Calculated properties

PBEsol on r²SCAN geometries gives one impact of a neutral 75 eV Ar atom on monoclinic-phase HfO2(-111) without adsorbates (incident along the normal, aimed at a point 0.1 Å from the highest Hf atom, on a line that passes 1.69 Å from O at the top and 0.10 Å from Hf 0.9 Å below the top, slab at 0 K, at the moment of the greatest force on the projectile) (remark: not checked against measurements; the pseudopotentials make the closest collision's repulsion too high; one trajectory, not a mean) a potential energy change ΔE_pot from the resting slab and far-off projectile of 60.70 eV.
DFT (r2SCAN) predicts that one impact of a neutral 25 eV He atom on clean (100)-oriented tungsten surface (incident along the normal, on a line that passes 0.53 Å from W at the top and 1.73 Å from W 1.5 Å below the top, slab at 0 K, at the moment of the greatest force on the projectile) (remark: not checked against measurements; one trajectory, not a mean) has a potential energy change ΔE_pot from the resting slab and far-off projectile of 19.11 eV.
PBEsol on r²SCAN geometries gives one impact of a neutral 4 eV Xe atom on clean (111)-oriented platinum surface (incident at 45° from the normal, on a line that passes 1.40 Å from Pt at the top and 1.12 Å from Pt at the top, slab at 0 K, at the moment of the greatest force on the projectile) (remark: not checked against measurements; one trajectory, not a mean) a potential energy change ΔE_pot from the resting slab and far-off projectile of 1.11 eV.
r²SCAN+rVV10 on r²SCAN geometries predicts that one impact of a neutral 14 eV Ar atom on graphite(0001) surface (incident at 45° from the normal, on a line that passes 1.47 Å from C at the top and 0.92 Å from C at the top, slab at 0 K, at the moment of the greatest force on the projectile) (remark: not checked against measurements; one trajectory, not a mean) has a potential energy change ΔE_pot from the resting slab and far-off projectile of 4.56 eV.
DFT (r2SCAN) gives one impact of a neutral 50 eV Ar atom on Si(100)-(2×1), with one Br on each dimer atom (incident along the normal, on a line that passes 0.53 Å from Si 2.5 Å below the top and 1.39 Å from Si 3.8 Å below the top, slab at 0 K, at the moment of the greatest force on the projectile) (remark: not checked against measurements; one trajectory, not a mean) a potential energy change ΔE_pot from the resting slab and far-off projectile of 24.43 eV.